Task: estimate the PBEsol on HSE06 geometries result for the C(O)-Ga(Zr) complex in monoclinic O2Zr (charge 0, spin 1/2, on the O site with 3 Zr at a mean 2.09 Å, about C1 symmetry, nucleus: Zr with 7 O at 2.04 to 2.35 Å, 3.32 Å from the atom with the most spin) (remark: this charge is never the stable one; the isotropic part is numerically unsure by about 3 MHz; the isotropic part lacks core polarization).
Answer: isotropic component of the ⁹¹Zr hyperfine tensor -8.08 MHz